Within rev-vdW-DF2, LiSr2Pt3 (R-3m) is found to have a density of 10.74 g/cm³, an energy above competing phases of -10 meV/atom and a states at Fermi level of 0.55 per eV per atom.
Within r²SCAN, Ca2Ir3Pt6B6 (P6/mmm) is found to have a net magnetic moment of 0.0 μB/atom.
Li3OsAl2 (P4/nmm) was studied in r²SCAN, where its net magnetic moment equals 0.0 μB/atom.
RbCu2As4 (I4/mmm) was studied in r2SCAN+rVV10, where its formation energy equals -0.2 eV/atom.
RbMnF4 (P4/mbm) was studied in GGA-PBE, where its net magnetic moment equals 0.7 μB/atom.
Within r2SCAN+rVV10, NiCrO3 (R32) is found to have a density of 5.67 g/cm³, a cohesive energy of 5.25 eV/atom and a states at Fermi level of 0.342 per eV per atom.
Within r²SCAN, LaIr3Ge2 (P6/mmm) is found to have a formation energy of -0.7 eV/atom.
Be2ThB2O7 (Pmn21) was studied in HSE06, where its volume equals 8 Å³/atom.